Calculated properties

According to DFT (PBEsol), hexagonal ZnIr in #187 has a formation enthalpy of -0.17 eV atom⁻¹. At the hybrid DFT (HSE06) level, monoclinic SrBaC₃ in #11 shows a computed minimum vertical gap between the valence and conduction bands of 1.12 eV and a computed band-gap energy (incl. SOC) of 1.00 eV. At the the study of doping limits (r2SCAN, against HSE06's band edges) level, Ru2Si3 in Pbcn shows an n-type Fermi-level limit below EC of 0.04 eV and an EF − EV at the p-type doping limit of 0.11 eV. According to r2SCAN+rVV10, cubic La₃KGeTe₃ in #214 has a shear modulus μ of 26 GPa and a Young's modulus of 65 GPa. According to DFT (r2SCAN), a (010) slab of monoclinic Be₂GeSiN₄ in #7 has an E_surf of 2.26 J m-2. According to hybrid DFT (HSE06), rhombohedral Th₃CeO₈ in #166 has a computed minimum vertical gap between the valence and conduction bands of 3.56 eV. At the r2SCANh level, triclinic LiSiSe₂ in #2 shows a computed E_gap of 2.66 eV. At the r2SCAN+rVV10 level, rhombohedral SrSiF in #166 shows a formation enthalpy of -2.32 eV atom⁻¹.